Calculated properties

formula, symmetry, system, functional, remark, result
CaZn3O4, Cm, "nickel-for-zinc substitution, 2a (0.24, 0, 0.89), allowed μ_i giving the lowest defect ΔH_f", r2SCAN with HSE06 band edges, further charges may be stable, formation energy at the VBM for charge state +2 -0.07 eV
rutile SnO2, P42/mnm, "interstitial Ti, in the growth that favours it most", r2SCAN with HSE06 band edges, further charges may be stable, formation energy at the VBM for charge state +4 -5.88 eV; formation energy at the VBM for charge state +3 -3.75 eV